DFT results

platinum silicide Pt2Si3 (P63/mmc), Rh replacing Si (6-fold site), 16.7% Rh by r2SCAN+SOC → electronic density of states near the Fermi level (within about 0.4 eV) 0.374 states/eV per atom